KNbO3/Sr0.5Pb0.5TiO3 on SrTiO3(001) / a dielectric-dependent hybrid + SOC (remark: this method failed a lab check: barrier for electrons) / CBO (Sr0.5Pb0.5TiO3 relative to KNbO3): 0.684 eV
β-Ga2O3/β-(Al0.125Ga0.875)2O3, coherently strained to (010)-oriented β-Al1.25Ga0.75O3 / a dielectric-dependent hybrid + SOC / CBO (β-(Al0.125Ga0.875)2O3 relative to β-Ga2O3): 0.262 eV / calculated band gap of β-Ga2O3: 5.260 eV / calculated band gap of β-(Al0.125Ga0.875)2O3: 5.501 eV
InP/GaP0.375Sb0.625 on InP(110) / HSE06 + SOC / CBO (GaP0.375Sb0.625 relative to InP): 0.390 eV / VBO (InP relative to GaP0.375Sb0.625): -0.834 eV / calculated band gap of InP: 1.384 eV / calculated band gap of GaP0.375Sb0.625: 0.940 eV
Hg0.6875Zn0.25Cd0.0625Se/ZnCdSe (31.25% Zn), coherently strained to (110)-oriented ZnTe / HSE06 + SOC / CBO (Zn0.3125Cd0.6875Se relative to Hg0.6875Zn0.25Cd0.0625Se): 0.788 eV / VBO (Hg0.6875Zn0.25Cd0.0625Se relative to Zn0.3125Cd0.6875Se): 0.329 eV / calculated band gap of Hg0.6875Zn0.25Cd0.0625Se: 0.307 eV / calculated band gap of Zn0.3125Cd0.6875Se: 1.423 eV